First-principles data

Compound	Space group	Case	Theory	Onset of strong absorption (10 per μm) [eV]	Reflectance at 589 nm [%]	Refractive index at 589 nm	Extinction coefficient at 589 nm	Refractive index at 193 nm	Extinction coefficient at 193 nm
Cd2Hg2Se3S	Pm, No. 6	on the lattice of Mg2Hg2Se3S	r²SCAN	1.978	25.48	2.918	0.559	1.935	1.617